Computed values

## monoclinic HfO2, Cu interstitial, charge +3, atom: Hf with 7 O at 2.03 to 2.21 Å and 1 Cu at 2.58 Å, 2.6 Å from the defect
r2SCAN meta-GGA results
ground-state partial charge on hafnium from Bader analysis: 2.61 e
change in Hf Bader charge relative to the perfect crystal: -0.05 e